Simulation summary

InSn2 in I4/mmm
functional: r2SCAN meta-GGA
interband contribution to ε_2 at 3 eV: 7.3
interband contribution to ε_2 at 5 eV: 1.3

Sc2SbTe in R3m
functional: r²SCAN+rVV10
stiffness coefficient c11: 112 GPa
stiffness coefficient c12: 39.0 GPa
stiffness coefficient c13: 48.5 GPa
stiffness coefficient c33: 128 GPa
stiffness coefficient c44: 47.9 GPa
stiffness coefficient c14: -10.5 GPa

PrNi2B2C in I4/mmm
functional: r2SCAN meta-GGA
mean Pr Bader volume: 17.2 Å³
mean Ni Bader volume: 12.1 Å³
mean B Bader volume: 6.7 Å³
mean C Bader volume: 13.8 Å³

K6HgF8 in R-3
functional: r2SCAN meta-GGA
heat of formation: -2.65 eV per atom